Computed values

Within DD-r²SCANH with spin-orbit coupling, the lithium cadmium gallium sulfide LiCd2GaS4 [I-42m] is found to have a calculated band gap of 3.7 eV.
Ag8Hg4Sn3MoSe16 [Cm] was studied in r²SCAN+rVV10, where its formation energy equals -0.2 eV/atom.
Within r²SCAN, the (321) surface of Y12Ni6Tl [Im-3] is found to have a work function of 3.3 eV.
the titanium sulfide TiS5 [Cmcm] was studied in r²SCAN+rVV10, where its density equals 2.84 g/cm³, its energy above competing phases equals 103 meV/atom, its cohesive energy equals 4.05 eV/atom and its states at Fermi level equals 0.00 per eV per atom.
Within r²SCAN+rVV10, a neutral tellurium-site vacancy (VTe) in rubidium bismuth zinc telluride RbBiZnTe3 [Cmcm] is found to have a change of the net moment by a vacancy of 0.19 μB.
Within r²SCAN, the (102) surface of SrPd2Ga2 [P4/nmm] is found to have a surface energy of 1.0 J/m2.
chalcopyrite lithium indium diselenide was studied in the study of doping limits (r²SCAN, against HSE06's band edges), where its n-type doping limit below the conduction-band bottom equals -0.16 eV and its p-type doping limit above the valence-band top equals 0.54 eV.
Within r²SCAN, the lanthanum bismuth oxide La3BiO7 [Cmcm] is found to have a calculated band gap of 1.8 eV.